First-principles data

G0W0@ωB97X-D3(BJ)//ωB97X-D3(BJ) predicts that gaseous PH2Cl (name: chlorophosphine) (remark: not checked against measurements) has a binding energy of occupied level 6, counted from the highest, with levels of like energy grouped of 20.7 eV and a binding energy of occupied level 7, counted from the highest, with levels of like energy grouped of 26.0 eV. r2SCAN predicts that the C interstitial in N1 Ta2 (No. 162) (another low site, C next to 6 Ta, host N displaced off the lattice sites, 2.14 Å from the nearest ideal Ta site) (remark: rough, from a coarse k-mesh) has a defect relaxation volume of 3.8 Å3. PBEsol ΔSCF on r2SCAN+rVV10 geometries gives an O atom (in C5HF4O2; bonded to C, and to 3 Ti of the surface; one of 2 alike) of reacted hexafluoroacetylacetone (enol) (split into C5HF4O2 (on Ti), 2 × F (on Ti) and H (on Ti)) on bare Ti(0001) (coverage 0.84 per nm²) (remark: not checked against measurements; other products may be lower) a core-level O 1s binding-energy shift (relative to O bonded to C in gaseous Hhfac, after adding the adsorbate-free surface's work function) of -1.64 eV. LDA gives planar-constrained hexagonal h-ZnO doped with Sn on 2.08% of cation sites and charge-balanced by 2.08% cation vacancies (fully relaxed, single Zn46SnO48 SQS) (remark: not checked against measurements) a ΔE vs. wurtzite (B4) of 92.1 meV per formula unit. HSE06 (partly with r2SCAN force constants) + T-matrix and Boltzmann transport predicts that interstitial Fe in wurtzite GaN (P63mc) (charge +2, 4 unpaired electrons, no free-carrier scattering, 1e20 defects/cm³, averaged over directions) (remark: the same calculation in r2SCAN missed its lab check on dopants that give free carriers; the defect's scattering is probably a little low; leaves out scattering by the defect's spin or reorientation; the force constants are rough) has a κL reduction at 300 K of 62 % and a defect-induced thermal resistivity at 300 K of 7.0 m K/kW. B3LYP-D4/C-PCM gives the third transition state (TS3) in the aqueous hydrolysis of the Si-N bond of the Si(NHSiH3)(NH2)2-NHSiH3 cluster model of silicon nitride (3 further explicit waters, in pure water, associative path; at this point: H transfer) a Si–N distance to the leaving group of 1.750 Å and an imaginary frequency magnitude of 606 cm-1. DD-r2SCAN predicts that the complex formed by F on the O site and F on the O site in bixbyite Sc2O3 (ground-state structure at each charge state q) (remark: the supercell may bias an open shell's anisotropy; not checked against measurements) has a lowest diagonal component of the elastic dipole tensor in its principal axes, for charge state -1 and a Fermi level at the valence band edge (positive if it swells the crystal) of 6.6 eV, a second-largest principal value of the elastic dipole tensor Pij at q = -1 with the Fermi level at the valence band edge (positive sign for expansion) of 7.6 eV and a largest principal value of the elastic dipole tensor in charge state -1 with the Fermi level at the VBM (positive for lattice expansion) of 11.9 eV. r2SCAN+rVV10 gives the reaction Zr-O + HBr → Zr-Br + H-O of one molecule with one Zr-O bond in non-crystalline Zr2Al2O7 (single typical site, bond length 2.19 Å, first shell of target Zr: 7 O, of leaving O: 1 Al and 3 Zr, angles to the bond at O: 101°, 105°, 114°) (remark: this method missed its lab check on reaction energies; a learned potential made the glass; other bonds change too; the search is unsure in glasses with a metal; the attacked bond doesn't fully break) an energy change on reaction, starting from the free gas and the gas-free glass (negative when favoured) of 3.40 eV.